GdCo9Si2 in I4_1/amd, #141 was studied in r2SCAN, where its formation energy equals -0.2 eV/atom.